First-principles data

Compound; Symmetry; System; Method; Remark; Theoretical Eg [eV]
Sn2Ge2SPoTe2; Fmm2; 1 + 1 superlattice; LAK; doubtful: the gap is so narrow that the bands may be crossed or inverted; 0.02